DFT results

BaGe<sub>3</sub>O<sub>4</sub> [P-62c] / SCAN / calculated E<sub>g</sub> (direct) 2.473 eV
PtSeO<sub>4</sub> [Cmcm], under 7.5 GPa / DD-RSH-CAM / calculated E<sub>g</sub> (direct) 2.518 eV
AcLaTl2Te3Se [C2/m], +1% biaxial strain in the (001) plane / HSE / calculated E<sub>g</sub> (direct) 2.084 eV / hole effective mass (harmonic mean over directions) 0.291 m0 / E<sub>strain</sub> 1.152 meV per atom / mean biaxial stress (tension positive) 0.480 GPa
Al2SnSe [I-42d], at 4 GPa / evGW0@r2SCAN / calculated E<sub>g</sub> (direct) 1.934 eV
SrI<sub>2</sub> (strontium iodide) [R-3m] / PBE0 / calculated E<sub>g</sub> (direct) 5.859 eV
Fr3CuAg2As2 [C2/m] / rev-vdW-DF2 / calculated E<sub>g</sub> (direct) 1.267 eV
CsMgAlP<sub>2</sub> [C2/m], constrained to the CsCdAlP<sub>2</sub> lattice / HSEsol / calculated E<sub>g</sub> (direct) 2.226 eV
C<sub>6</sub>Cl<sub>4</sub>O<sub>2</sub> [P2<sub>1</sub>/c], -0.75% biaxial strain parallel to (001) / GW (G0W0@r2SCAN) / calculated E<sub>g</sub> (direct) 4.215 eV
TlGaSSe [P6<sub>3</sub>mc] / LDA (remark: doubtful: the gap is so narrow that the bands may be crossed or inverted) / calculated E<sub>g</sub> (direct) 0.139 eV
barium nickelate [P6₃mc], +2% biaxial strain in the (10-10) plane / GGA-PBEsol / calculated E<sub>g</sub> (direct) 1.218 eV
ThSnTe<sub>3</sub> [P2<sub>1</sub>/m] / HSE / calculated E<sub>g</sub> (direct) 1.054 eV
K<sub>3</sub>Ag<sub>3</sub>SbAs [R3m], under 4.5 GPa / HISS / calculated E<sub>g</sub> (direct) 1.639 eV / median of the optical transition energies 3.696 eV
Ba<sub>2</sub>LaSbO<sub>6</sub> [R-3] / HSE06@PBE / calculated E<sub>g</sub> (direct) 5.936 eV
As<sub>4</sub>GeS<sub>8</sub> [F-43m], under 3 GPa / GGA-PBEsol / calculated E<sub>g</sub> (direct) 1.378 eV
NaHTe [P4/nmm] / rev-vdW-DF2 / calculated E<sub>g</sub> (direct) 1.954 eV
CuO2F [C2221], on the lattice of AuO2F / LDA (remark: doubtful: it relaxed to a cell whose proportions differ from the given one's by over 8%) / calculated E<sub>g</sub> (direct) 0.416 eV
Ge3SnHf2O9 [P4/mmm], at 1.5 GPa / GGA-PBEsol / calculated E<sub>g</sub> (direct) 1.776 eV
Rb<sub>2</sub>CaSe<sub>2</sub>O<sub>8</sub> [R-3m] / evGW0@r2SCAN / calculated E<sub>g</sub> (direct) 7.755 eV
CdPb<sub>4</sub>S<sub>5</sub> [I4/mmm], +1% axial strain in the [100] direction / GW (G0W0@HSE06) / calculated E<sub>g</sub> (direct) 1.413 eV
AgInTeS [I2<sub>1</sub>2<sub>1</sub>2<sub>1</sub>] / HSE06@PBE / calculated E<sub>g</sub> (direct) 1.047 eV
Pb<sub>3</sub>Zn<sub>3</sub>SeTe<sub>5</sub> [Cm] / HSE / calculated E<sub>g</sub> (direct) 1.212 eV
Ge [P43212], +1% biaxial strain in the (001) plane, other dimensions held / GGA-PBEsol / calculated E<sub>g</sub> (direct) 0.292 eV
Sr2Al3GaSe8 [Pm] / vdW-DF-C09 / calculated E<sub>g</sub> (direct) 2.915 eV
Ga<sub>3</sub>AlP<sub>2</sub>SbAs [P1], under 4 GPa / HSE / calculated E<sub>g</sub> (direct) 1.132 eV